Simulation summary

- Li₇Mn₄Te₈ (space group #156): DFT-r2SCAN mass per unit volume 4.65 g/cm3, energy relative to competing phases 97 meV atom⁻¹, atomisation energy per atom 3.04 eV per atom, electronic density of states at the Fermi level N(EF) 0.21 per eV per atom
- BiCu₃SnS₄ (space group #1): r2SCAN+rVV10 formation energy from the elements -0.35 eV per atom
- Li₃MnAl₃O₇ (space group #4): r2SCAN+U max. atomic moment 3.98 μ_B, magnetisation μ0M 0.00 T, E(lowest non-FM order) − E(FM) -37 meV per magnetic atom
- W₂MoN₅ (space group #20): DFT-r2SCAN net magnetization 0.00 μ_B/atom
- SrSc₂SiO₆ (space group #36): DFT-r2SCAN net magnetization 0.00 μ_B/atom
- BiNiO2F (space group Cc): r2SCAN+rVV10 max. atomic moment 1.60 μ_B, magnetisation μ0M 0.00 T, E(lowest non-FM order) − E(FM) -99 meV per magnetic atom
- WMo₂N₆ (space group #156): DFT-r2SCAN formation energy from the elements -0.39 eV per atom
- MnPd₃ (space group #194): revTPSS mass per unit volume 10.75 g/cm3, electronic density of states at the Fermi level N(EF) 1.06 per eV per atom